Simulation summary

1. SrAg$_3$Au in I4mm, #107: r2SCAN meta-GGA resistivity times mean free path along worst axis 18.1 ×10⁻¹⁶ Ω m²
2. Y2TiNi3Ge4 in P-4m2: r2SCAN meta-GGA states at the Fermi level per eV per atom of its element (Y 4d) 0.35, states at the Fermi level per eV per atom of its element (Ti 3d) 1.13, states at the Fermi level per eV per atom of its element (Ni 3d) 0.44, states at the Fermi level per eV per atom of its element (Ge 4s) 0.019, states at the Fermi level per eV per atom of its element (Ge 4p) 0.21
3. HfMn2Pt5 in I4/mmm: r2SCAN meta-GGA nearest neighbours (Mn–Pt) 2.69 Å, nearest neighbours (Hf–Pt) 2.82 Å
4. La$_4$CoSn$_8$ in Pmm2, #25: r2SCAN meta-GGA formation energy -0.65 eV/atom
5. Y$_2$Ir$_5$InB$_2$ in P4/mbm, #127: r2SCAN meta-GGA colour CIELAB (L*) 77, colour CIELAB (a*) -2, colour CIELAB (b*) 3, colour CIELAB (C*) 3
6. Sc$_8$Ni$_2$Ag in C2/m, #12: r2SCAN meta-GGA mean Bader basin volume (Sc) 17.4 Å³, mean Bader basin volume (Ni) 28.9 Å³, mean Bader basin volume (Ag) 34.9 Å³
7. filled skutterudite NdOs$_4$As$_{12}$: r2SCAN meta-GGA interband ε2 (0.5 eV) 11, interband ε2 (0.75 eV) 3.2, interband ε2 (1 eV) 4.3, interband ε2 (1.25 eV) 4.5, interband ε2 (1.5 eV) 13, interband ε2 (2 eV) 13
8. Cd$_2$GeI$_6$ in R-3m, #166: r2SCAN+rVV10 mean Bader basin volume (Cd) 18.5 Å³, mean Bader basin volume (Ge) 19.3 Å³, mean Bader basin volume (I) 44.2 Å³
9. Sc$_3$ZrBi$_4$ in Cmmm, #65: r2SCAN+rVV10 nearest neighbours (Sc–Bi) 2.98 Å, nearest neighbours (Zr–Bi) 2.99 Å
10. Mg$_2$FeTa$_2$O$_8$ in C2/c, #15: r2SCAN+U elastic constant (C44) 79.9 GPa, elastic constant (C55) 54.7 GPa, elastic constant (C66) 56.7 GPa, elastic constant (C15) -21.4 GPa, elastic constant (C25) -7.6 GPa, elastic constant (C35) -35.4 GPa
11. CrRh$_2$Pt in I-4m2, #119: r2SCAN meta-GGA states at Fermi level with spin-orbit coupling 1.24 per eV per atom, cohesive energy with spin-orbit coupling 4.98 eV/atom
12. C$_5$H$_{11}$F$_3$N$_2$ in P-1, #2: r2SCAN + spin-orbit coupling valence spin splitting 0.00 meV, valence spin splitting coefficient α 0.00 eV Å, conduction spin splitting 0.00 meV, conduction spin splitting coefficient α 0.00 eV Å